At the r2SCAN level, a substitutional nickel impurity at the copper site in CuAl (space group No. 12) (Cu 4i site having Al as its 1NN at 2.38 Å, cell setting with β = 125°) (remark: not checked against measurements) shows an E$_f$ − E$_f$,min for Ni sites, Cu-rich limit bounded by zero native defect formation energy of 0.00 eV, an E$_f$ − E$_f$,min for Ni sites, Al-rich limit bounded by zero native defect formation energy of 0.00 eV and a formation energy relative to the most stable Ni site, at the midpoint of the chemical potential range of 0.00 eV. At the RPBE level, a substitutional nickel impurity at the aluminum site in Al$_3$Zr (zirconium trialuminide) (space group No. 139) (Al 4e site, D0_23 structure) (remark: not checked against measurements) shows an E$_f$ − E$_f$,min for Ni sites, Al-rich limit bounded by zero native defect formation energy of 1.13 eV, an E$_f$ − E$_f$,min for Ni sites, Zr-rich limit bounded by zero native defect formation energy of 0.37 eV and a formation energy relative to the most stable Ni site, at the midpoint of the chemical potential range of 0.37 eV. At the r2SCAN level, a substitutional nickel impurity at the silicon site in PtSi (platinum silicide) (space group No. 62) (remark: not checked against measurements; the crystal distorts easily, so it may depend on the cell) shows an E$_f$ − E$_f$,min for Ni sites, Pt-rich limit bounded by zero native defect formation energy of 0.70 eV, an E$_f$ − E$_f$,min for Ni sites, Si-rich limit bounded by zero native defect formation energy of 1.81 eV and a formation energy relative to the most stable Ni site, at the midpoint of the chemical potential range of 1.26 eV. According to RPBE, a substitutional nickel impurity at the molybdenum site in MoSi$_2$ (molybdenum disilicide) (space group No. 139) (remark: not checked against measurements) has an E$_f$ − E$_f$,min for Ni sites, Mo-rich limit bounded by zero native defect formation energy of 3.97 eV, an E$_f$ − E$_f$,min for Ni sites, Si-rich limit bounded by zero native defect formation energy of 0.00 eV and a formation energy relative to the most stable Ni site, at the midpoint of the chemical potential range of 0.00 eV. At the r2SCAN level, a substitutional nickel impurity at the silicon site in TaSi$_2$ (tantalum disilicide) (space group No. 180) (remark: not checked against measurements) shows an E$_f$ − E$_f$,min for Ni sites, Ta-rich limit bounded by zero native defect formation energy of 0.00 eV, an E$_f$ − E$_f$,min for Ni sites, Si-rich limit bounded by zero native defect formation energy of 2.32 eV and a formation energy relative to the most stable Ni site, at the midpoint of the chemical potential range of 0.00 eV. At the PBEsol level, Ni on Al's site in Mo3Al (space group Pm-3n) (remark: not checked against measurements) shows an E$_f$ − E$_f$,min for Ni sites, Mo-rich limit bounded by zero native defect formation energy of 0.00 eV, an E$_f$ − E$_f$,min for Ni sites, Al-rich limit bounded by zero native defect formation energy of 0.84 eV and a formation energy relative to the most stable Ni site, at the midpoint of the chemical potential range of 0.00 eV. At the r2SCAN level, Ni on Si's site in WSi2 (space group I4/mmm) (remark: not checked against measurements) shows an E$_f$ − E$_f$,min for Ni sites, W-rich limit bounded by zero native defect formation energy of 0.00 eV, an E$_f$ − E$_f$,min for Ni sites, Si-rich limit bounded by zero native defect formation energy of 3.59 eV and a formation energy relative to the most stable Ni site, at the midpoint of the chemical potential range of 0.00 eV. At the PBEsol level, Ni on Ru's site in RuAl (space group Pm-3m) (remark: not checked against measurements) shows an E$_f$ − E$_f$,min for Ni sites, Ru-rich limit bounded by zero native defect formation energy of 0.03 eV, an E$_f$ − E$_f$,min for Ni sites, Al-rich limit bounded by zero native defect formation energy of 0.00 eV and a formation energy relative to the most stable Ni site, at the midpoint of the chemical potential range of 0.00 eV. According to RPBE, a substitutional nickel impurity at the titanium site in TiSi$_2$ (titanium disilicide) (space group No. 70) (lattice parameters ordered a < b < c) (remark: not checked against measurements) has an E$_f$ − E$_f$,min for Ni sites, Ti-rich limit bounded by zero native defect formation energy of 1.72 eV, an E$_f$ − E$_f$,min for Ni sites, Si-rich limit bounded by zero native defect formation energy of 0.00 eV and a formation energy relative to the most stable Ni site, at the midpoint of the chemical potential range of 0.00 eV. According to PBEsol, a substitutional nickel impurity at the cobalt site in CoSi (cobalt monosilicide) (space group No. 198) (remark: not checked against measurements) has an E$_f$ − E$_f$,min for Ni sites, Co-rich limit bounded by zero native defect formation energy of 0.49 eV, an E$_f$ − E$_f$,min for Ni sites, Si-rich limit bounded by zero native defect formation energy of 0.00 eV and a formation energy relative to the most stable Ni site, at the midpoint of the chemical potential range of 0.00 eV. According to PBEsol, a substitutional nickel impurity at the molybdenum site in Mo$_3$Si (trimolybdenum silicide) (space group No. 223) (remark: not checked against measurements) has an E$_f$ − E$_f$,min for Ni sites, Mo-rich limit bounded by zero native defect formation energy of 2.54 eV, an E$_f$ − E$_f$,min for Ni sites, Si-rich limit bounded by zero native defect formation energy of 0.00 eV and a formation energy relative to the most stable Ni site, at the midpoint of the chemical potential range of 0.68 eV. At the PBEsol level, a substitutional nickel impurity at the silicon site in VSi$_2$ (vanadium disilicide) (space group No. 180) (remark: not checked against measurements) shows an E$_f$ − E$_f$,min for Ni sites, V-rich limit bounded by zero native defect formation energy of 0.00 eV, an E$_f$ − E$_f$,min for Ni sites, Si-rich limit bounded by zero native defect formation energy of 3.36 eV and a formation energy relative to the most stable Ni site, at the midpoint of the chemical potential range of 0.70 eV.